First-principles data

Cu4 Ge1 Mg4 Sn3 in P-43m, no. 215
functional: r2SCAN
formation energy: -0.2 eV/atom

Pb4Cu2Se3S2 in P-3m1
functional: r2SCAN
formation energy: -0.5 eV/atom

Cd6 Cu7 in I-43m, no. 217
functional: r2SCAN
formation energy: 0.0 eV/atom

Pb3 Sn1 in P4/mmm, no. 123
functional: r²SCAN+rVV10
formation energy: 0.1 eV/atom